First-principles data

Crystal & Space group & System & Theory & Remark & E$_{form}$ [eV] \\
\hline
Y5SiSe5 & P-1 & neutral Y vacancy (site 3 of 3), 33-atom cell, from the pure elements & HSE06 & doubtful: it includes the strain energy of another functional's geometry & 4.03 \\
Cu$_{6}$NbO$_{8}$ & Fm-3m & neutral Cu vacancy (V$_{Cu}$), 30-atom cell, chemical potentials of the pure elements & r2SCAN & - & -0.14 \\
SrIrIn2Ga2 & Pmma & neutral Ir interstitial, 24-atom cell, from the pure elements & SOGGA & doubtful: it includes the strain energy of another functional's geometry & 0.49 \\
ordered Zr$_{0.5}$Ti$_{1.5}$C & P-3m1 & neutral Ti vacancy (V$_{Ti}$), 36-atom cell, chemical potentials of the pure elements & SevenNet-l3i5 (machine-learned potential) & - & 3.61 \\
ZrCuGa & F-43m & neutral Zr vacancy, 48-atom cell, from the pure elements & HSE06 & doubtful: it includes the strain energy of another functional's geometry & 4.05 \\
Cs$_{2}$Cu$_{2}$SSe & Amm2 & neutral S vacancy (V$_{S}$), 36-atom cell, chemical potentials of the pure elements & HSE06 & - & 3.70 \\
MgNbRuAl & F-43m & neutral Al-on-Nb antisite defect (Al$_{Nb}$), 32-atom cell, chemical potentials of the pure elements & r2SCAN & - & 0.83 \\
BaSrPtZn & R3m & neutral Ba-on-Sr antisite, 28-atom cell, from the pure elements & SevenNet-l3i5 (machine-learned potential) & - & -0.05 \\
TlIn$_{4}$I$_{5}$ & Immm & neutral interstitial In (In$_{i}$), 30-atom cell, chemical potentials of the pure elements & SOGGA & doubtful: it includes the strain energy of another functional's geometry & 1.09 \\
Mg$_{2}$TeO$_{5}$ & C2/c & neutral Mg-on-Te antisite defect (Mg$_{Te}$), 48-atom cell, chemical potentials of the pure elements & r2SCAN+D3(BJ) & - & 3.43 \\
Cs$_{2}$TeO$_{2}$F$_{4}$ & C2/m & neutral Cs vacancy (V$_{Cs}$), 36-atom cell, chemical potentials of the pure elements & r2SCAN+rVV10 & doubtful: it includes the strain energy of another functional's geometry & 6.34 \\
ScZrSi & P4/nmm & neutral Sc-on-Zr antisite defect (Sc$_{Zr}$), 24-atom cell, chemical potentials of the pure elements & PBEsol & - & 0.07 \\
Y$_{2}$Sc$_{3}$InN$_{6}$ & Pmm2 & neutral Y vacancy (V$_{Y}$) (site 1 of 2), 24-atom cell, chemical potentials of the pure elements & r2SCAN & - & 9.76 \\
In$_{3}$Ga$_{2}$Al$_{2}$As$_{7}$ & P1 & neutral Ga vacancy (V$_{Ga}$) (site 1 of 2), 28-atom cell, chemical potentials of the pure elements & PBEsol & - & 3.30 \\
TaWS$_{2}$Se$_{2}$ & - & neutral S vacancy (V$_{S}$) (next to 2 Ta and 1 W) in a sheet, 36-atom cell, chemical potentials of the pure elements & MS-PBEl & doubtful: it includes the strain energy of another functional's geometry & 2.82 \\
RuCuAl$_{3}$ & I4mm & neutral interstitial H atom (H$_{i}$), 25-atom cell, chemical potentials of the pure elements & PBEsol & - & 0.57 \\
Hf$_{6}$FeGe$_{2}$ & P31m & neutral Hf vacancy (V$_{Hf}$) (14-fold site), 27-atom cell, chemical potentials of the pure elements & PBEsol & - & 2.81 \\
Ba$_{3}$GaO$_{5}$ & I4/mcm & neutral Ba vacancy (V$_{Ba}$) (8-fold site), 36-atom cell, chemical potentials of the pure elements & optB88-vdW & doubtful: it includes the strain energy of another functional's geometry & 8.83 \\
Ba$_{2}$SrZn & P4/mmm & neutral interstitial Zn (Zn$_{i}$), 32-atom cell, chemical potentials of the pure elements & PET-OMat-S (machine-learned potential) & - & -0.05 \\
Ta4MoSe10 & Cm & neutral Ta vacancy (site 1 of 4), 45-atom cell, from the pure elements & rev-vdW-DF2 & doubtful: it includes the strain energy of another functional's geometry & 4.15 \\
Pd2AgZn & Fm-3m & neutral Ag-on-Pd antisite, 32-atom cell, from the pure elements & r2SCAN & - & 0.77 \\
La2Au6Al & P-3m1 & neutral Au interstitial, 27-atom cell, from the pure elements & HSE06 & doubtful: it includes the strain energy of another functional's geometry & 0.84 \\
VBr$_{2}$I & Cmcm & neutral Br vacancy (Vac$_{Br}$), 32-atom cell, chemical potentials of the pure elements & rVV10 & - & 2.32 \\
Bi$_{2}$STeI$_{2}$ & - & neutral Bi vacancy (V$_{Bi}$) (next to 3 I, 2 S and 1 Te) in a sheet, 36-atom cell, chemical potentials of the pure elements & PET-OMat-S (machine-learned potential) & - & 2.03 \\
In2Al4AsSb5 & P1 & neutral Al vacancy (site 4 of 4), 24-atom cell, from the pure elements & MACE-MPA-0 (machine-learned potential) & - & 1.50 \\
HfGeO$_{4}$ & I4$_{1}$/amd & neutral interstitial H atom (H$_{i}$), 36-atom cell, chemical potentials of the pure elements & r2SCAN+rVV10 & - & 2.20 \\
Cd$_{4}$SnS$_{5}$ & I4/mmm & neutral S vacancy (V$_{S}$) (next to 2 Cd and 4 Sn), 50-atom cell, chemical potentials of the pure elements & r2SCAN & - & 1.54 \\
Sb$_{6}$S$_{2}$Se$_{2}$Te$_{5}$ & P-1 & neutral Se-on-Sb antisite defect (Se$_{Sb}$) (next to 1 S), 30-atom cell, chemical potentials of the pure elements & SevenNet-l3i5 (machine-learned potential) & doubtful: it includes the strain energy of another functional's geometry & 0.79 \\
thiospinel NiCo$_{2}$S$_{4}$ & - & neutral Ni vacancy (V$_{Ni}$), 28-atom cell, chemical potentials of the pure elements & SevenNet-l3i5 (machine-learned potential) & - & 1.60 \\
Sr$_{2}$CaPd$_{3}$Sb$_{4}$ & P-4m2 & neutral Sb vacancy (V$_{Sb}$) (site 2 of 3), 30-atom cell, chemical potentials of the pure elements & HSE06 & doubtful: it includes the strain energy of another functional's geometry & 0.90 \\
Sr$_{2}$AuZn$_{4}$Al$_{3}$ & P-4m2 & neutral Sr vacancy (V$_{Sr}$), 40-atom cell, chemical potentials of the pure elements & r2SCAN & - & 3.00 \\
CuAsSe$_{2}$ & Pnma & neutral interstitial Cu (Cu$_{i}$), 32-atom cell, chemical potentials of the pure elements & HSE06+D3(BJ) & doubtful: it includes the strain energy of another functional's geometry & 0.66 \\